- KSc3Zr2N6 in P-3m1: r²SCAN formation energy -1.9 eV per atom